Formula & Symmetry & Case & Theory & Result \\
\hline
manganese arsenide Mn$_3$As & No. 223 & - & PBEsol+SOC & density of states within about 0.2 eV of the Fermi level 1.512 states/eV per atom; largest spin moment on one atom 1.124 μB; largest orbital moment on one atom, in size 0.011 μB \\
LaPtInO6 & P312 & on the lattice of LaPtAlO6 & optB88-vdW & density of states within about 0.2 eV of the Fermi level 0.857 states/eV per atom \\
intermetallic Cu$_3$Co$_4$Ru & No. 8 & on the lattice of Rh3Co4Ru & HSEsol & density of states within about 0.2 eV of the Fermi level 0.291 states/eV per atom; spin polarisation near the Fermi level -3.22 %; largest spin moment on one atom 2.243 μB \\
magnesium vanadium bromide MgVBr$_6$ & No. 148 & -1.5% biaxial strain in the (0001) plane & PBEsol & density of states within about 0.2 eV of the Fermi level 0.613 states/eV per atom; spin polarisation near the Fermi level 100 %; largest spin moment on one atom 1.201 μB; energy relative to the unstrained cell 2.016 meV/atom; mean in-plane stress, positive in tension -0.860 GPa \\